Calculated properties

r2SCAN+U run on NiO2 (Pa-3) finished: magnetic moment per atom = 0.00 Bohr magnetons per atom
HSE06 hybrid DFT run on Mn2AlO5(OH) (Pmn21) finished: theoretical electronic band gap = 2.57 eV
G0W0 with the Bethe-Salpeter equation (from r2SCAN) run on BaMoO3F2 (P-1) (remark: estimated for the indirect exciton, with the direct one at 3.98 eV) finished: theoretical optical band gap (G0W0-BSE) = 3.88 eV
r2SCAN+DMFT at 600 K with a fixed double counting, paramagnetic run on Ti3Nb2Mn6Sn (P-3m1), double counting: fixed, bands: r2scan, kelvin: 600 finished: band gap of the paramagnetic state from DMFT = 0.0 eV, largest dynamically screened local magnetic moment along a single axis in the paramagnetic phase (DMFT) = 0.91 Bohr magnetons, largest DMFT instantaneous local moment m_inst along the spin quantisation axis = 2.25 Bohr magnetons
r2SCAN meta-GGA run on MgFeIr2 (Fm-3m) finished: mass per unit volume = 13.83 g/cc, decomposition energy (negative if stable) = 16 meV per atom, E_coh per atom = 5.44 eV/atom, electronic DOS g(E_F) = 0.32 per eV per atom
r2SCAN+rVV10 run on wurtzite InSb (P63mc) finished: bulk modulus = 46 GPa [expt.: InSb (F-43m): bulk modulus = 46.6 GPa (293 K)]
r2SCAN meta-GGA run on Ti3W2B4C3 (10-11) (P-6m2) finished: surface energy σ = 3.49 J/m^2
r2SCAN+DMFT at 600 K with a fixed double counting run on Nb2Mn3Al (P63/mmc), double counting: fixed, bands: r2scan, kelvin: 600 finished: magnetic-ion contribution to the states at the poorer edge of the DMFT gap (0 if there is no gap or a wide band sets it) = 0.00 %
the RPA on the volume (on r2SCAN's orbitals) run on BeAl3B6O13(OH)3 (R3m) finished: V_0 (RPA) = 6.97 A^3/atom
r2SCAN+rVV10 run on Sn2GeO6 (P21/c) finished: magnetic moment per atom = 0.00 Bohr magnetons per atom
r2SCAN+U run on Mn2WO5 (C2/m) finished: heat of formation = -2.10 eV/atom
r2SCANh run on SrFeN2 (P21) finished: theoretical direct band gap = 0.92 eV, mass per unit volume = 4.84 g/cc, decomposition energy (negative if stable) = 117 meV per atom